Simulation summary

r²SCAN gives Ba3In2O5Se (P4/mmm) a volume of 19.0 Å3/atom.
r2SCAN+D3(BJ)-ATM predicts that rhombohedral ordered In0.75Ga0.25Sb0.25As0.75 (R3m) has a heat of formation of -0.34 eV per atom.
r²SCAN predicts that tetragonal ordered Mg0.5Zn0.5BeS2 (P-42m) (under biaxial strain of +2% in the (001) plane, other dimensions fixed) has an E(ε) − E(0) of 7.391 meV atom⁻¹ and a mean in-plane normal stress in the tension-positive convention of 3.230 GPa.
r²SCAN predicts that CuAu-I-type MnPd (-2.25% uniaxial deformation along [110]) has a net magnetic moment μ of 0.00 μB per atom.
r2SCAN+SOC predicts that orthorhombic strontium gold copper germanide (SrAu2CuGe) (Imm2) has a heat of formation of -0.44 eV per atom.
HSE12+SOC predicts that ScGe2SbSeS4 (Cm) has a CBM effective mass of 0.44 m_0.
MVS gives Ge3Si2C (I-4m2) (-1% biaxial strain in the (001) plane) a mean density of states in a window of roughly ±0.2 eV centred on E_F of 0.015 states/eV per atom.
PBEsol gives Pd3WS3Se2 (Cm) (remark: doubtful: the average over energy may be far from the value at the Fermi level itself, and can even change the other way) a mean density of states in a window of roughly ±0.2 eV centred on E_F of 0.443 states/eV per atom.